platinum zinc silicide (Pt<sub>5</sub>Zn<sub>2</sub>Si) (space group Pbam, #55) | DFT-r2SCAN | unscreened Drude ħω_p 3.33 eV | minimum principal-axis bare plasma energy ħω_p,min 2.89 eV | position of the lowest plasmon resonance 18.56 eV | −Re(ε)/Im(ε) at a wavelength of 633 nm 0.46 | α<sub>s</sub> (opaque sample) 36 % | visible light transmittance of a 10 nm film 21 %
Fe-Cu compound Fe<sub>3</sub>Cu (space group Cmmm, #65) | DFT-r2SCAN | unscreened Drude ħω_p 6.46 eV | minimum principal-axis bare plasma energy ħω_p,min 5.67 eV | position of the lowest plasmon resonance 15.28 eV | −Re(ε)/Im(ε) at a wavelength of 633 nm 0.34 | α<sub>s</sub> (opaque sample) 35 % | visible light transmittance of a 10 nm film 28 %
SrYSn6 (space group P4/mmm) | DFT-r2SCAN | unscreened Drude ħω_p 6.03 eV | position of the lowest plasmon resonance 13.32 eV | −Re(ε)/Im(ε) at a wavelength of 633 nm 1.2 | α<sub>s</sub> (opaque sample) 22 % | visible light transmittance of a 10 nm film 19 % | spectral width of the hyperbolic regime 0.00 eV
NiPS (space group P21/c) | DFT-r2SCAN | unscreened Drude ħω_p 3.09 eV | minimum principal-axis bare plasma energy ħω_p,min 1.50 eV | position of the lowest plasmon resonance 21.33 eV | α<sub>s</sub> (opaque sample) 51 % | visible light transmittance of a 10 nm film 31 % | spectral width of the hyperbolic regime 0.00 eV
ordered ScPtIn<sub>1.5</sub>Ga<sub>0.5</sub> (space group Cm, #8) | DFT-r2SCAN | unscreened Drude ħω_p 3.81 eV | minimum principal-axis bare plasma energy ħω_p,min 3.15 eV | position of the lowest plasmon resonance 13.04 eV | −Re(ε)/Im(ε) at a wavelength of 633 nm 0.02 | α<sub>s</sub> (opaque sample) 44 % | visible light transmittance of a 10 nm film 24 %
scandium zinc germanide (Sc<sub>6</sub>Zn<sub>5</sub>Ge) (space group Cmmm, #65) | DFT-r2SCAN | unscreened Drude ħω_p 2.96 eV | minimum principal-axis bare plasma energy ħω_p,min 2.62 eV | position of the lowest plasmon resonance 14.02 eV | α<sub>s</sub> (opaque sample) 48 % | visible light transmittance of a 10 nm film 25 % | spectral width of the hyperbolic regime 0.00 eV
Ta-Ni-Zn compound TaNi<sub>5</sub>Zn<sub>4</sub> (space group P4/mmm, #123) | DFT-r2SCAN | unscreened Drude ħω_p 5.14 eV | minimum principal-axis bare plasma energy ħω_p,min 5.03 eV | position of the lowest plasmon resonance 14.35 eV | −Re(ε)/Im(ε) at a wavelength of 633 nm 0.49 | α<sub>s</sub> (opaque sample) 36 % | visible light transmittance of a 10 nm film 31 %
niobium rhodium silicide (Nb<sub>2</sub>RhSi<sub>2</sub>) (space group P4/mbm, #127) | DFT-r2SCAN | unscreened Drude ħω_p 2.90 eV | position of the lowest plasmon resonance 20.69 eV | α<sub>s</sub> (opaque sample) 44 % | visible light transmittance of a 10 nm film 20 % | spectral width of the hyperbolic regime 0.00 eV | absorptive part ε<sub>2</sub> of the interband dielectric function averaged from 800 to 2500 nm 36
yttrium aluminum germanide (Y<sub>3</sub>Al<sub>3</sub>Ge<sub>2</sub>) (space group Cmcm, #63) | DFT-r2SCAN | unscreened Drude ħω_p 2.99 eV | minimum principal-axis bare plasma energy ħω_p,min 2.88 eV | position of the lowest plasmon resonance 14.69 eV | α<sub>s</sub> (opaque sample) 47 % | visible light transmittance of a 10 nm film 23 % | spectral width of the hyperbolic regime 0.00 eV
palladium indium phosphide (Pd<sub>6</sub>In<sub>2</sub>P) (space group P-62m, #189) | DFT-r2SCAN | unscreened Drude ħω_p 4.67 eV | minimum principal-axis bare plasma energy ħω_p,min 4.26 eV | α<sub>s</sub> (opaque sample) 42 % | visible light transmittance of a 10 nm film 21 % | spectral width of the hyperbolic regime 0.00 eV | absorptive part ε<sub>2</sub> of the interband dielectric function averaged from 800 to 2500 nm 23
La-Ni-Ga compound LaNi<sub>4</sub>Ga<sub>8</sub> (space group I4/mmm, #139) | DFT-r2SCAN | unscreened Drude ħω_p 4.28 eV | minimum principal-axis bare plasma energy ħω_p,min 3.73 eV | position of the lowest plasmon resonance 14.85 eV | α<sub>s</sub> (opaque sample) 41 % | visible light transmittance of a 10 nm film 23 % | spectral width of the hyperbolic regime 0.00 eV
Ca-Mg-Pt compound Ca<sub>3</sub>Mg<sub>2</sub>Pt<sub>3</sub> (space group P6<sub>3</sub>/mcm, #193) | DFT-r2SCAN | unscreened Drude ħω_p 3.03 eV | minimum principal-axis bare plasma energy ħω_p,min 2.68 eV | position of the lowest plasmon resonance 6.96 eV | −Re(ε)/Im(ε) at a wavelength of 633 nm 0.64 | α<sub>s</sub> (opaque sample) 38 % | visible light transmittance of a 10 nm film 38 %